{"compound": "Zn₂La", "space_group": "P6/mmm", "method": "rSCAN", "calculated band gap [eV]": 0.0}
{"compound": "MgCaSrP₂", "space_group": "Cmc2₁", "method": "HSE06", "calculated band gap [eV]": 1.9}